Calculated properties

formula & system & theory & remark & q_Bader(ads) [e] & adsorption-induced work function change [eV] & maximum harmonic vibrational wavenumber of the adsorbate [cm-1] \\
\hline
HCHO adsorbed on Rh(111) precovered with 11.9 F per nm² & 1.01 nm² cell & rev-vdW-DF2 & - & 0.24 & -1.09 & 3027 \\
SiH3N(CH3)2 on TaSi2(10-12) with Si termination and an Br precoverage of 7.9 per nm² & slab cell with a surface area of 1.53 nm² & rev-vdW-DF2 & the surface itself rearranges; an adsorbed state may be short-lived; it may split as it lands; the layer has a lower arrangement that the search missed; may include a further rebuilding of the surface & 0.04 & -0.14 & 3001 \\